DFT results

Task: estimate the r2SCAN+rVV10 result for tetrakis(ethylmethylamido)hafnium adsorbed on a full inhibitor layer of aniline (bound by aniline → C6H6N* + ½ H2; 2.0 per nm²) on clean (110) surface of tungsten (cell footprint 1.48 nm²).
Answer: shortest distance from the molecule's H to the surface's W 2.39 Å, height of the precursor's Hf above the undisturbed layer's top heavy atom 3.4 Å and net Bader charge of the adsorbed molecule -0.03 e